DFT results

Compound & Space group & Case & Method & Local spin population from Voronoi analysis [electrons] \\
\hline
diamond cubic elemental silicon & Fd$\bar{3}$m & substitutional boron dopant next to iron at an interstitial site, charge +1, spin 2, about Cs symmetry, nucleus: Si with 1 B at 2.10 Å and 3 Si at 2.39 Å, 4.27 Å from the atom with the most spin & DD-PBE0 on HSE06 geometries & 0.027 \\